Within DFT-r2SCAN, HfCo3P2 (C2/m) is found to have a net magnetization of 0.14 μB per atom.
Within DFT-r2SCAN, Mn2Rh5GeB2 (P4/mbm) is found to have a net magnetization of 0.00 μB per atom.
Within DFT-r2SCAN, CsAgRhF6 (P312) is found to have a net magnetization of 0.00 μB per atom.
Ag3RuBr2F6 (C2/m) was studied in DFT-r2SCAN, where its net magnetization equals 0.00 μB per atom.
Within DFT-r2SCAN, Ti3Fe2Rh (P4/mmm) is found to have a net magnetization of 0.14 μB per atom.
V3Si (I-42m) was studied in DFT-r2SCAN, where its net magnetization equals 0.00 μB per atom.
Ca3Ni8Ga (R3m) was studied in DFT-r2SCAN, where its net magnetization equals 0.10 μB per atom.
Within r2SCAN+rVV10, C5H5Cl2CuNO (P21/c) is found to have a net magnetization of 0.00 μB per atom.
Within r2SCAN+U+rVV10, VO(SeO3)·H2O (P-1) is found to have a net magnetization of 0.00 μB per atom.
AgNiCo3O8 (C2/m) was studied in r2SCAN+U, where its net magnetization equals 0.00 μB per atom.
Within DFT-r2SCAN, Nb2CrMn (Fm-3m) is found to have a net magnetization of 0.17 μB per atom.
When Co2TiGa (Fm-3m) is measured, the saturation moment per atom is 0.188 μB (at 4.2 or 5 K). Heusler Co2TiGa was studied in DFT-r2SCAN, where its net magnetization equals 0.00 μB per atom.
Within r2SCAN+U+rVV10, TlVHCl6 (P1) is found to have a net magnetization of 0.11 μB per atom.
Within DFT-r2SCAN, Mg2ScCr3S8 (R-3m) is found to have a net magnetization of 0.00 μB per atom.
MoFe4Ni15 (P4/mmm) was studied in DFT-r2SCAN, where its net magnetization equals 1.09 μB per atom.
Ag2As2O7 (Fd-3m) was studied in DFT-r2SCAN, where its net magnetization equals 0.00 μB per atom.
CoRh5 (P2/m) was studied in DFT-r2SCAN, where its net magnetization equals 0.00 μB per atom.
Li2CeHfSe4 (P2/m) was studied in DFT-r2SCAN, where its net magnetization equals 0.15 μB per atom.
Within r2SCAN+U+rVV10, Ti2Br3Cl3 (Pm) is found to have a net magnetization of 0.00 μB per atom.
Within r2SCAN+U, Ce2PuO4Se (P4/mmm) is found to have a net magnetization of 0.00 μB per atom.
Within r2SCAN+U, Ti2VO3(PO4) (P1) is found to have a net magnetization of 0.00 μB per atom.
Within r2SCAN+rVV10, Tl4Y3UTe8 (R-3m) is found to have a net magnetization of 0.00 μB per atom.
Within DFT-r2SCAN, NiRh6Ga5 (Immm) is found to have a net magnetization of 0.00 μB per atom.
Hf6CrAl2 (P-62m) was studied in DFT-r2SCAN, where its net magnetization equals 0.00 μB per atom.